Calculated properties

| Formula | Symmetry | System | Functional | Remark | Result | expt. |
|---|---|---|---|---|---|---|
| monoclinic CaTlI3 | P2_1/m | free-standing 2D crystal, 2-layer | HISS+SOC | - | E_vac − E_CBM 2.69 eV | - |
| orthorhombic LaAl2SnSi | Cmcm | - | HSE06 hybrid DFT | - | calculated band gap 0.00 eV | - |
| Ta2TiSi2C5 | P3m1 | Ge substituting for C (next to 4 Si), 1 in 15 | rev-vdW-DF2 | doubtful: it includes the strain energy of another functional's geometry | substitution energy E_sub 1.33 eV | - |
| Ru2Co5 | R-3m | (10-11) surface, 11.0 Å film | DFT (PBEsol) | - | WF 4.77 eV | - |
| Y3GeTe2 | Immm | (100) surface, 4.2 Å film | DFT-LDA | - | WF 3.56 eV | - |
| monoclinic TlGaO2 | C2/m | substitutional Zn impurity at the Ga site, 1 in every 6 substituted | HSE06 hybrid DFT | - | calculated maximum gap around the Fermi energy 1.937 eV; calculated highest occupied to lowest unoccupied eigenvalue gap 0.000 eV | - |
| Co5InAl4 | P4/mmm | (110) surface, 6.0 Å film | HSE06 hybrid DFT | - | DOS within ~0.2 eV of E_F 0.352 states/eV per atom | - |
| tetragonal VFeGa(1 1 0) surface | I4mm | 10.0 Å thick | r²SCAN+rVV10 | - | WF 4.79 eV | - |
| CoAl3 | P42/mnm | neutral Al vacancy (2-fold site), 32-atom cell | DFT (PBEsol) | - | DOS within ~0.4 eV of E_F 0.344 states/eV per atom | - |
| orthorhombic CdHgOSe(1 0 0) surface | Pca2_1 | 10.0 Å thick | HSE06 hybrid DFT | - | calculated band gap 1.14 eV | - |
| monoclinic Ti2TaMoAl8 | Pm | - | EAM (force field) | doubtful: it relaxed to a cell whose proportions differ from the given one's by over 8% | atomic volume 17.1 Å³ per atom | - |
| trigonal Y6PdBi2 | P31m | - | DFT (PBEsol) | - | DOS within ~0.4 eV of E_F 1.232 states/eV per atom | - |
| tetragonal LaMn2BSi2 | P4/mmm | neutral Si antisite on the B site, relative to the pure elements, supercell of 24 atoms | SevenNet-0 (machine-learned potential) | - | ΔE_f 1.90 eV | - |
| orthorhombic Ag2PbGeS4 | Ama2 | - | DFT-LDA | - | calculated maximum gap around the Fermi energy 1.022 eV; calculated highest occupied to lowest unoccupied eigenvalue gap 1.022 eV | band gap = 1.68 eV (orthorhombic) |
| MgPb4Se5 | C2/m | Li substituting for Pb (site 1 of 2), 1 in 12 | TASK | - | calculated maximum gap around the Fermi energy 1.606 eV; calculated highest occupied to lowest unoccupied eigenvalue gap 0.000 eV | - |
| orthorhombic HfZrBi(1 0 0) surface | Pnma | 11.2 Å thick | HISS+SOC | - | WF 3.14 eV | - |
| tetragonal BaSrCu2S2F2 | P4mm | neutral Cu vacancy defect, 32-atom host supercell | HSE06 hybrid DFT | doubtful | net spin magnetisation per cell 0.000 μ_B; maximum atom-resolved spin moment 0.000 μ_B | - |
| V2TiMoO8 | Immm | (010) surface, 9.8 Å film | r2SCAN meta-GGA | - | mean nearest-neighbor separation 1.877 Å; slab thickness between the outermost nuclei 8.931 Å; closest atom–atom distance 1.781 Å | - |
| stannite Cu2HgSnTe4 | - | substitutional Ca impurity at the Cu site, 1 in every 8 substituted | PET-OMat-S (machine-learned potential) | - | substitution energy E_sub -1.85 eV | - |
| cubic YbPdCu4 | F-43m | substitutional Ca impurity at the Yb site, 1 in every 4 substituted | MACE-MPA-0 (machine-learned potential) | - | substitution energy E_sub 0.90 eV | - |
| RbHgF2Br | P21/m | (110) surface, 11.7 Å film | DFT (PBEsol) | - | calculated smallest direct gap 2.551 eV | - |
| orthorhombic Co2RuNiCu3 | Fmm2 | - | DFT (PBEsol) | - | net magnetic moment μ 0.32 μB/atom | - |
| orthorhombic TaNbPd10Ag4 | Cmmm | - | MACE-MPA-0 (machine-learned potential) | - | isotropic aggregate V_S 2.230 km s⁻¹; Debye temperature from elastic wave velocities 294.2 K | - |
| cubic Bi5Se8 | F-43m | - | DFT (PBEsol) | without LO-TO splitting | highest Γ-point phonon frequency 170 1/cm | - |
| Ga5Al2As4Sb3 | P1 | neutral As vacancy (site 2 of 4), 42-atom cell | r2SCAN meta-GGA | - | calculated highest occupied to lowest unoccupied eigenvalue gap 0.000 eV | - |
| stannite copper zinc germanium selenide | - | substitutional Ga impurity at the Cu site, 1 in every 8 substituted | r2SCAN meta-GGA | - | unit cell dimension a 5.651 Å; lattice parameter c 11.23 Å; ⟨d⟩ from the doped site to its 4 NNs 2.447 Å; volume change per atom 2.993 % | - |
| VCu5Al2 | Pmmm | neutral Al-on-Cu antisite (next to 8 Cu), 32-atom cell, from the pure elements | r2SCAN meta-GGA | - | ΔE_f -0.22 eV | - |
| monoclinic Y2ZnSn | P2_1/m | - | SOGGA | doubtful: it includes the strain energy of another functional's geometry | enthalpy of formation -0.60 eV per atom | - |
| cubic Rb2NaCuF6 | Fm-3m | - | r2SCAN meta-GGA | - | net magnetic moment μ 0.20 μB/atom | - |
| YbNi2B2C | I4/mmm | Ge substituting for C, 1 in 5 | PET-OMat-S (machine-learned potential) | - | substitution energy E_sub 2.67 eV | - |
| Zr3O | P6322 | Bi substituting for Zr, 1 in 18 | r2SCAN meta-GGA | - | substitution energy E_sub 0.96 eV | - |
| monoclinic phosphorus pentasulfide | C2/c | substitutional Si impurity at the P site, 1 in every 8 substituted | r²SCAN+D3(BJ)-ATM | - | net spin magnetisation per cell 1 μ_B; maximum atom-resolved spin moment 0.340 μ_B | - |